Simulation summary

intermetallic HfNi, (010)-oriented film, approximately 15 Å thick, with Ti on the outermost Hf sites by PBE -> mean density of states in a window of roughly ±0.2 eV centred on EF 0.927 states/eV per atom
scandium vanadium nitride (Sc₂VN₃) (P3̄m1, trigonal), (101̄0) face, 8.0 Å slab by PBE -> mean density of states in a window of roughly ±0.2 eV centred on EF 0.460 states/eV per atom
iron selenide (FeSe) (P4/nmm, tetragonal), nanosheet, layer number N = 1 by PBEsol (remark: doubtful) -> mean density of states in a window of roughly ±0.2 eV centred on EF 0.721 states/eV per atom
GeSiTi₂, (010)-oriented film, thickness: approx. 7 Å, indexing: ordered cell by r2SCAN -> mean density of states in a window of roughly ±0.2 eV centred on EF 0.652 states/eV per atom